Computed values

Q: What does HSE06 give for BaLaSi4N7 (P63mc)?
A: The theoretical direct gap E_g^dir is 3.89 eV and the bandgap calculated with spin–orbit coupling (SOC) is 3.71 eV.

Task: estimate the r2SCAN+rVV10 result for potassium thallium copper chloride (K2TlCu2Cl6) (P-1).
Answer: net spin moment 0.09 μB/atom

Task: estimate the r2SCAN+SOC result for MgScCrS4 (Imma).
Answer: magnetic anisotropy constant K 0.015 MJ/m³ and MCA energy 0.013 meV per magnetic atom

Q: What does r2SCAN+rVV10 give for La1 Rb1 Se4 Si1 (P21/m)?
A: The CBM effective mass is 1.10 mₑ.

Task: estimate the r²SCAN result for CaIrZnGa (Cmc21).
Answer: modulus of rigidity 27.9 GPa, Young's modulus 72.5 GPa, Poisson's ratio 0.30, crystallographic density D_x 7.98 g/cm^3, bulk modulus B 55.5 GPa and universal anisotropy factor A_U 0.97

Q: What does r2SCAN+rVV10 give for La2Y3Se4 (Immm)?
A: The lanthanum site moment is 0.12 Bohr magnetons.

Task: estimate the r2SCAN+U result for Ba4LaCrTi4O15 (Cmmm).
Answer: density-of-states mass of conduction electrons 3.7 mₑ, effective density of states in the conduction band at 300 K 1.8e+20 per cm³, energy difference from the first conduction band to the next with the same spin 0.00 eV, hole effective mass m_p* 10 mₑ, DOS effective mass m*_DOS (holes) 16 mₑ and VB effective density of states at 300 K 1.6e+21 per cm³

Task: estimate the r²SCAN result for intermetallic NbFe2Ru (F-43m).
Answer: mean net atomic charge of Nb from Bader analysis 1.11 e, mean net atomic charge of Fe from Bader analysis -0.02 e and mean net atomic charge of Ru from Bader analysis -1.08 e

Task: estimate the r²SCAN result for TiPt9Al2 (P4/mmm).
Answer: C11 357 GPa, C12 198 GPa, C13 198 GPa, C33 355 GPa, C44 118 GPa and C66 121 GPa

Q: What does r²SCAN give for B1 C1 Ru2 Y1 (Cmcm)?
A: The boron electric field gradient (V_zz) is 0.56 ×10²¹ V/m², the boron electric field gradient (EFG) asymmetry parameter is 0.97, the B quadrupolar coupling constant C_Q (absolute value) is 0.546 MHz, the highest B NQR frequency is 0.313 MHz, the carbon electric field gradient (V_zz) is -1.89 ×10²¹ V/m² and the carbon electric field gradient (EFG) asymmetry parameter is 0.47.

Q: What does r²SCAN give for intermetallic CaIr6In6 (Immm)?
A: The average volume per atom is 18.6 Å³/atom.

Q: What does r2SCAN+rVV10 give for rubidium gold bromide (RbAuBr3) (C2/m)?
A: The C11 is 29.0 GPa, the C12 is 9.7 GPa, the C13 is 17.1 GPa, the C22 is 35.1 GPa, the C23 is 16.3 GPa and the C33 is 18.2 GPa.

Task: estimate the r2SCAN+rVV10 result for Cs2Hg3Sn2S8 (P-1).
Answer: Pugh ratio (K/G) 2.27, longitudinal elastic wave velocity (v_l) 2.53 km s⁻¹, shear wave velocity 1.33 km s⁻¹, mean acoustic wave velocity 1.49 km s⁻¹, Debye characteristic temperature 144 K and minimum lattice thermal conductivity 0.31 W m⁻¹ K⁻¹

Q: What does r²SCAN give for lanthanum copper scandium sulfide (La2CuScS5) (Pnma)?
A: The Sc quadrupolar coupling constant C_Q (absolute value) is 6.46 MHz and the highest Sc NQR frequency is 1.34 MHz.

Q: What does r²SCAN give for Au1 Ge5 Se4 (I4/mmm)?
A: The Au 5d PDOS at E_F (states/eV/Au atom) is 0.075, the Ge 4s PDOS at E_F (states/eV/Ge atom) is 0.033, the Ge 4p PDOS at E_F (states/eV/Ge atom) is 0.25 and the Se 4p PDOS at E_F (states/eV/Se atom) is 0.078.

Q: What does r²SCAN give for K2CaPuO6 (Fm-3m)?
A: The K 3p electron count per atom (filled states) is 6.0, the band center ε_3p − E_VBM of occupied K states is -11.59 eV, the Pu 6d electron count per atom (filled states) is 1.7, the band center ε_6d − E_VBM of occupied Pu states is -3.07 eV, the Pu 5f electron count per atom (filled states) is 4.7 and the band center ε_5f − E_VBM of occupied Pu states is -2.23 eV.